Calculated properties

With DFT (PBEsol), we obtain for C substituting for B in YbB2 (space group P6/mmm) (1 in 36) a ΔE_sub of 0.19 eV. With r²SCAN+rVV10, we obtain for a Hf atom occupying a Nb lattice site in β-Nb2C (1 in 18) a near-Fermi-level density of states (DOS, window half-width ≈ 0.4 eV) of 0.479 states/eV per atom. Calculations on a Sr atom occupying a Ca lattice site in tetragonal CaPtAl (space group P4/nmm) (1 in 8) with HSE06 hybrid DFT yield a near-Fermi-level density of states (DOS, window half-width ≈ 0.4 eV) of 0.377 states/eV per atom. Calculations on monoclinic RbGaP (space group C2/m) with DFT (PBEsol) yield an isotropic aggregate V_S of 2.208 km/s and a Debye temperature from elastic wave velocities of 249.5 K. Calculations on the hexagonal Au2Sn3(0001) surface (space group P6_3/mmc) (13.1 Å film) with r2SCAN meta-GGA yield an average distance from each atom to its closest neighbor of 2.818 Å, an extent of the slab's atomic coordinates along the surface normal of 11.38 Å and a smallest interatomic separation of 2.752 Å. With rVV10, we obtain for a neutral vacancy on the Se sublattice (3-fold site) in monoclinic Zr5P2Se4 (space group C2/m) (33-atom cell) a near-Fermi-level density of states (DOS, window half-width ≈ 0.4 eV) of 0.426 states/eV per atom. Calculations on the orthorhombic Ag7Cu(100) surface (space group Cmmm) (11.7 Å film) with DFT (PBEsol) yield a near-Fermi-level density of states (DOS, window half-width ≈ 0.2 eV) of 0.276 states/eV per atom. With DFT-LDA, we obtain for the orthorhombic IrPTe(001) surface (space group Pbca) (12.2 Å film) an electron affinity χ of 4.47 eV.